Task: estimate the PBEsol ΔSCF on r²SCAN+rVV10 geometries result for a surface Hf atom (bonded to 4 F and 4 O; 2.2 Å below the adsorbate-free surface's top heavy atom) beside intact adsorbed hexafluoroacetylacetone (enol) on fluorinated monoclinic HfO₂(1̄11) with a surface F density of 18.3 × 10¹⁴ cm⁻² (0.76 nm⁻² coverage) (remark: its lab check passed, but had no case like this; the surface is metastable, as it has a lower form; a bond of the surface opens; less sure for a transition metal in a compound).
Answer: Hf 4f7/2 chemical shift referenced to the substrate's own Hf 4f7/2 line 1.05 eV